Within DFT-PBEsol, tetragonal Cs2NbO3F (space group I4mm) is found to have a ΔE_f of -2.57 eV/atom.
Within DFT (r2SCAN), tetragonal Ba2LiCu (space group P4/mmm) is found to have a ΔE_f of 0.05 eV/atom.
Within mBEEF, BaSnHgO2Cl2 (space group Cm) is found to have a ΔE_f of -1.73 eV/atom.
Zr2MoC2N (space group P-3m1) was studied in AM05 (remark: doubtful: it includes the strain energy of another functional's geometry), where its ΔE_f equals -0.94 eV/atom.
Cs3Au2Br (space group Immm) was studied in hybrid DFT (HSE06), where its ΔE_f equals -0.82 eV/atom.
Within DFT-PBEsol, orthorhombic ordered CeZnAl2Si0.5Ge0.5 (space group Amm2) is found to have a ΔE_f of -0.40 eV/atom.
rhombohedral Cu6SnWSeS7 (space group R3m) was studied in r²SCAN+SOC, where its ΔE_f equals -0.49 eV/atom.
Within DFT (LDA), MgAlNS (space group P4/mmm) is found to have a ΔE_f of -0.85 eV/atom.
Na2PtSe2 (space group Cmc21) was studied in DFT-PBEsol, where its ΔE_f equals -0.79 eV/atom.
Within DFT-PBEsol, monoclinic ordered Mg0.6Cd0.2Hg0.2Se0.2Te0.8 (space group Cm) is found to have a ΔE_f of -0.63 eV/atom.
Within DFT-PBEsol, rhombohedral Ba2CdCu (space group R3m) is found to have a ΔE_f of -0.11 eV/atom.
orthorhombic ordered Ga0.4Al0.6P0.8As0.2 (space group Imm2) was studied in r²SCAN+D4, where its ΔE_f equals -0.62 eV/atom.
rhombohedral ordered Cs0.5RbNa1.5P (space group R-3m) was studied in PBEsol+D3(BJ), where its ΔE_f equals -0.32 eV/atom.
tetragonal SrPd2Sn2 (space group I4/mmm) was studied in hybrid DFT (HSE06) (remark: doubtful: it includes the strain energy of another functional's geometry), where its ΔE_f equals -0.80 eV/atom.
Within hybrid DFT (HSE06), tetragonal Hf3Pt2Au (space group P4/mmm) is found to have a ΔE_f of -0.85 eV/atom.
Within DFT-PBEsol, monoclinic ordered Sn0.625Si0.375 (space group Cm) is found to have a ΔE_f of 0.13 eV/atom.
orthorhombic Ti2Sn (space group Cmmm) was studied in DFT-PBEsol, where its ΔE_f equals -0.37 eV/atom.
tetragonal Cu2CdI4 (space group P-42m) was studied in PET-OMat-S (machine-learned potential), where its ΔE_f equals -0.46 eV/atom.
Within r²SCAN+SOC, PtAu2Zn3 (space group P4/mmm) is found to have a ΔE_f of -0.34 eV/atom.
AlB3SbAs3 (space group Pm) was studied in DFT-PBEsol, where its ΔE_f equals 0.10 eV/atom.
trigonal RbYSnBr6 (space group P312) was studied in DFT-PBEsol, where its ΔE_f equals -1.65 eV/atom.
Within DFT (r2SCAN), Ga3PO7 (space group R3m) is found to have a ΔE_f of -2.21 eV/atom.
orthorhombic BaMgTe2 (space group Pnma) was studied in DFT (r2SCAN), where its ΔE_f equals -1.56 eV/atom.
tetragonal Ag2CdPbO4 (space group I-42m) was studied in SevenNet-0 (machine-learned potential), where its ΔE_f equals -0.55 eV/atom.